DFT results

BeZn2S3 (Imm2)
functional: LDA
harmonic mean of the directional hole effective masses: 0.442 mₑ
arithmetic mean of the Voigt and Reuss shear moduli: 45.38 GPa
modulus of elasticity (Hill average): 116.7 GPa
polycrystalline Poisson's ratio ν (Hill average): 0.286
speed of sound (longitudinal, polycrystalline): 6.252 km s⁻¹

ordered AlSb0.5As0.5 (P-4m2), superlattice with a 1 + 1 repeat
functional: HLE17
harmonic mean of the directional hole effective masses: 0.239 mₑ